Simulation summary

| crystal | symmetry | case | theory | remark | surface energy [J/m2] | experimental value |
|---|---|---|---|---|---|---|
| Th | Fm-3m | (110) surface, 10.5 Å film | PET-OMat-S (machine-learned potential) | - | 1.13 | - |
| rock-salt zirconium mononitride | - | (110) surface, thickness t = 8.1 Å | optB88-vdW | doubtful: it includes the strain energy of another functional's geometry | 2.98 | - |
| TaP | P-6m2 | (11-20) surface, 8.2 Å film | DFT (PBEsol) | - | 2.84 | - |
| VWSi4 | Cmmm | (100) surface, 11.2 Å film | PET-OMat-S (machine-learned potential) | - | 2.04 | - |
| MoCoNiCu | I-4m2, tetragonal | (100) surface, thickness t = 5.4 Å | PET-OMAD-S (machine-learned potential) | - | 2.69 | - |
| Ga2Al3Sb5 | C2 | (100) surface, 14.6 Å film | PW91 | doubtful: it includes the strain energy of another functional's geometry | 0.81 | - |
| wurtzite indium(III) antimonide | - | (11-20) surface, thickness t = 9.2 Å | WC | doubtful: it includes the strain energy of another functional's geometry | 0.40 | - |
| zinc-blende HfC | F-43m | (110) surface, 10.7 Å film | DFT (PBE) | - | 1.96 | HfC (phase not stated): mean surface energy 1.825 J/m² (1773 K, multiphase equilibrium) |
| TiSi2-type titanium digermanide | - | (100) surface, thickness t = 6.2 Å | BLYP | doubtful: it includes the strain energy of another functional's geometry | 0.91 | - |
| TiCrC2 | R-3m, rhombohedral | (11-20) surface, thickness t = 7.3 Å | DFT (PBE) | doubtful: it includes the strain energy of another functional's geometry | 2.85 | - |
| zinc metastannate (ZnSnO3) | C2/m, monoclinic | (001) surface, thickness t = 17.6 Å | DFT (PBE) | - | 0.60 | - |
| HgZnSe2 | P3m1, trigonal | (11-20) surface, thickness t = 8.5 Å | PBE+D3(BJ) | doubtful: it includes the strain energy of another functional's geometry | 0.31 | - |
| Ag2CuSn | Pmn2_1, orthorhombic | (100) surface, thickness t = 4.6 Å | DFT (PBEsol) | - | 0.85 | - |
| FePtPd2Ni2 | C2, monoclinic | (100) surface, thickness t = 6.5 Å | EAM (force field) | - | 1.76 | - |
| TiSnS4 | Imma, orthorhombic | (110) surface, thickness t = 5.1 Å | DFT (LDA) | - | 0.51 | - |
| CoPdNi | I4mm, tetragonal | (100) surface, thickness t = 6.6 Å | DFT (PBE) | - | 1.91 | - |
| MgZnO2 | Cm, monoclinic | (010) surface, thickness t = 8.2 Å | DFT (r2SCAN) | - | 1.38 | - |
| FePtNi2 | P-6m2, hexagonal | (11-20) surface, thickness t = 6.6 Å | EAM (force field) | - | 2.23 | - |
| Si2CGe | R3m, rhombohedral | (11-20) surface, thickness t = 3.6 Å | PET-OMat-S (machine-learned potential) | - | 0.81 | - |
| B2 CoFe | Pm-3m, cubic | (110) surface, thickness t = 15.8 Å | MACE-MPA-0 (machine-learned potential) | - | 2.43 | - |
| KCo2SbAs | I4mm, tetragonal | (100) surface, thickness t = 3.8 Å | SevenNet-0 (machine-learned potential) | - | 0.79 | - |
| In3GaN4 | Cm, monoclinic | (010) surface, thickness t = 3.4 Å | MACE-MPA-0 (machine-learned potential) | - | 0.98 | - |
| theta-aluminum oxide | - | (100) surface, thickness t = 5.8 Å | PET-OMAD-S (machine-learned potential) | - | 0.69 | Al2O3 (phase not stated): mean surface energy 0.905 J/m² (face) |
| LuNi4As2 | P42/mnm | (001) surface, 3.7 Å film | DFT (PBEsol) | - | 1.68 | - |
| scotlandite (lead(II) sulfite) | - | (010) surface, thickness t = 5.3 Å | DFT (r2SCAN) | - | 0.34 | - |
| In2AlSb3 | I-4m2, tetragonal | (100) surface, thickness t = 6.9 Å | DFT (PBE) | - | 0.43 | - |
| Pt2SeTe3 | Cm, monoclinic | (010) surface, thickness t = 6.0 Å | DFT (r2SCAN) | doubtful: it includes the strain energy of another functional's geometry | 0.75 | - |
| L12 MgAg3 | - | (111) surface, thickness t = 4.7 Å | PET-OMat-S (machine-learned potential) | - | 0.74 | - |
| Li4NF | I41/a | (001) surface, 9.8 Å film | DFT (PBE) | doubtful: it includes the strain energy of another functional's geometry | 0.70 | - |
| wurtzite-derived beta-copper gallium oxide | - | (100) surface, thickness t = 10.7 Å | BLYP | doubtful: it includes the strain energy of another functional's geometry | 0.71 | - |
| GeSi5C2 | R3m, rhombohedral | (11-20) surface, thickness t = 4.9 Å | DFT (PBEsol) | - | 1.14 | - |
| CoRhAl2 | P4/mmm, tetragonal | (110) surface, thickness t = 10.4 Å | DFT (PBE) | - | 1.95 | - |